First-principles data

[GGA-PBEsol] tetragonal HfFe₂F₈(110) in I4̄2m, thickness t = 10.4 Å (remark: doubtful: the cell isn't fully relaxed): magnetic moment per atom = 0.73 μB per atom
[LDA] rutile VO₂: magnetic moment per atom = 0.33 μB per atom
[r²SCAN] tetragonal RuCs₄O₄ in I4/m (remark: not the ground state): magnetic moment per atom = 0.22 μB per atom
[HSE] Cr2AlC in R-3m, (11-20) surface, 7.0 Å film: magnetic moment per atom = 1.32 μB per atom
[GGA-PBEsol] hexagonal Cd₃Gd(0001) in P6₃/mmc, thickness t = 4.9 Å: magnetic moment per atom = 1.95 μB per atom
[HSE] cubic V₄SbSe₈ in F4̄3m: magnetic moment per atom = 0.62 μB per atom
[LDA] Ni₂Mo, (001)-oriented slab, approx. thickness 11 Å, Co instead of the outermost Ni: magnetic moment per atom = 0.23 μB per atom
[r²SCAN] tetragonal Au₃TiMg₂(110) in P4/mmm, thickness t = 8.9 Å: magnetic moment per atom = 0.21 μB per atom
[HSE] orthorhombic FeLa₂Ge₄(110) in Amm2, thickness t = 7.6 Å: magnetic moment per atom = 0.38 μB per atom
[r²SCAN] tetragonal ScGdSi(100) in I4/mmm, thickness t = 4.2 Å: magnetic moment per atom = 2.67 μB per atom
[LDA] orthorhombic CrSeBr in Pmmn: magnetic moment per atom = 1.00 μB per atom
[r²SCAN] Mn5FePt2Ni8 in P-1: magnetic moment per atom = 1.79 μB per atom